Task: estimate the r2SCAN on r2SCAN+rVV10 geometries result for a Ru atom (in C2HO3Ru; bonded to 2 C and O, and to 2 O of the surface) of the adsorbed product of the step O-Ru(C5H5)(CO)2* + H2O → O-Ru(OH)(CO)2* + CpH (earlier: RuCpEt(CO)2 binds at O-H and loses Et as C2H6) on α-cristobalite SiO2(101) with 4.9 single silanols per nm² (coverage 0.61 per nm²) (remark: the product may have lower forms).
Answer: ground-state Bader charge of Ru 1.21 e, final-state partial charge on Ru from Bader analysis, including the charge of the core hole 0.95 e and Bader electrons gained by the adsorbate upon core-hole creation (overestimates the charge transfer) 0.41

Q: What does CCSD(T)//PBE0-D3(BJ) give for the gas-phase reaction SnMe3(OSiMe3) → SnMe3 + OSiMe3 (remark: not checked against measurements)?
A: The bond dissociation enthalpy at 298 K is 433.8 kJ/mol.

Task: estimate the r2SCAN ΔSCF result for a Zn atom (neighbours O at 1.97, 2.02, 2.03 and 2.21 Å; H at 1.75 Å; nearest metal Zn at 2.85 Å; 1.75 Å from the defect) at interstitial H (charge -1; as H on metal; nearest metals Zn at 1.8 Å, In at 1.8 Å, In at 2.6 Å, In at 3.2 Å and Ga at 3.3 Å) in glassy InGaZnO₄ (remark: not checked against measurements; a learned potential made the glass; usually not the lowest form at this charge; includes a lasting rearrangement of the glass; without the cell's charged background, about 0.2 eV higher per unit of positive charge).
Answer: Zn 2p chemical shift in binding energy, referenced to the average of all Zn sites in the defect-free film -0.07 eV

Task: estimate the TASK on r2SCAN geometries result for 3C-SiC (space group F-43m) with 0.926% of the Si atoms replaced by B (4.5×10²⁰ cm⁻³) (periodic charge-neutral doping, pristine r2SCAN lattice constants, SOC not included) (remark: not checked against measurements).
Answer: penetration of the Fermi level into the valence band 0.061 eV and depth of EF below the CB edge 2.016 eV

Q: What does a collision-limit estimate on PBE0-D3(BJ) give for the gas-phase reaction Ta(OEt)5 → Ta(OEt)4 + OEt (remark: not checked against measurements)?
A: The log10 k∞ (s⁻¹), upper bound, 200 °C is -24.1, the log10 k∞ (s⁻¹), upper bound, 300 °C is -16.2 and the log10 k∞ (s⁻¹), upper bound, 400 °C is -10.6.

Task: estimate the r2SCAN+rVV10 result for the band of the symmetric Si-H stretch of SiH2 bonded to Cl and Si (one mode per cell) at the reacting site after the step SiH2Cl2(g) → SiH2Cl* + Cl* (at two bonded surface atoms (bare Si and bare Si)) on (110)-oriented silicon with hydrogen surface termination outside the reaction site (in-plane cell area of 1.3 nm²) (remark: the product may have lower forms).
Answer: average length of the stretching bonds 1.479 Å and longitudinal Cartesian force constant between the bonded atoms 17.1 eV/Å²

Q: What does LDA give for Ca:HfO₂ in the antipolar Pbca phase, 3.12 cation% Ca, with compensating V_O on 1.56% of O sites (film constrained in plane to the (001) net of the polar phase, biaxially strained by -1%, own lowest-energy orientation, alloy modeled by one Hf₃₁CaO₆₃ SQS) (remark: not checked against measurements)?
A: The computed E_gap (counting any defect levels) is 3.76 eV.

Q: What does ωB97M-V without VV10//ωB97X-D3(BJ) give for gaseous BCl(PH3) (name: chloro(phosphine)boron) (remark: a ground state's spin is unsure)?
A: The net dipole moment is 0.93 D.